When Mg2B2O5 in P-1, triclinic is calculated with r2SCAN, the formation energy is -2.85 eV/atom.

We ran r2SCAN+rVV10 on LaPtPb in P-62m, hexagonal and found that its formation energy is -1.01 eV/atom.

When BaBe3O4 in P6_322, hexagonal is calculated with r2SCAN, the formation energy is -2.94 eV/atom.

When Ba2Sc2Cu13 in P-3m1, trigonal is calculated with r2SCAN, the formation energy is -0.07 eV/atom.

We ran r2SCAN+rVV10 on InSnF7 in P2_1, monoclinic and found that its formation energy is -2.77 eV/atom.

When Hf2P3Se in P4/nmm, tetragonal is calculated with r2SCAN+rVV10, the formation energy is -1.12 eV/atom.

We ran r2SCAN on BeWN2 in P6_3mc, hexagonal and found that its formation energy is -0.91 eV/atom.

When Y2Al5C5 in R3m is calculated with r2SCAN, the formation energy is -0.35 eV/atom.

When cubic NbN is calculated with r2SCAN, the formation energy is -1.11 eV/atom. In the lab, NbN (phase not stated) shows a formation enthalpy of -246.7 kJ/mol (298 K).

We ran r2SCAN+rVV10 on Bi2O3 in P-3m1 and found that its formation energy is -1.26 eV/atom. Measurements on Bi2O3 (P21/c) find a formation enthalpy of -577 kJ/mol (298 K).

We ran r2SCAN on LaCuAs2 in P4/nmm and found that its formation energy is -0.99 eV/atom.

We ran PBE on K4NaAlS4 in I-4, tetragonal and found that its formation energy is -1.15 eV/atom.

When Cu3Sb4S8 in Pm, monoclinic is calculated with PBE, the formation energy is -0.23 eV/atom.

We ran optB86b-vdW on delafossite AgInO2 and found that its formation energy is -1.15 eV/atom.

We ran r2SCAN on K2SnO3 in Pnma, orthorhombic and found that its formation energy is -1.78 eV/atom.

When LaYCu4H in P-6m2 is calculated with r2SCAN, the formation energy is -0.21 eV/atom.

We ran r2SCAN+U on Hg2CrO5 in P2_1/m, monoclinic and found that its formation energy is -0.97 eV/atom.

When UOsB4 in Cmmm, orthorhombic is calculated with r2SCAN, the formation energy is -0.53 eV/atom.

When Gd2GeCl2 in P-3m1, trigonal is calculated with r2SCAN+rVV10, the formation energy is -1.91 eV/atom.

We ran r2SCAN on Ni3OsIr2Pt2 in Pmm2, orthorhombic and found that its formation energy is 0.02 eV/atom.

When TiO2-II in Pbcn, orthorhombic is calculated with r2SCAN, the formation energy is -3.33 eV/atom. Experimentally, TiO2 (phase not stated) has a formation enthalpy of -944 kJ/mol (298 K).

We ran r2SCAN+rVV10 on Pb3Cu2Si2S8 in C2, monoclinic and found that its formation energy is -0.63 eV/atom.

When LaBS3 in Pna2_1, orthorhombic is calculated with r2SCAN, the formation energy is -1.56 eV/atom.

When Sr2MgH6 in P-3m1 is calculated with r2SCAN, the formation energy is -0.54 eV/atom.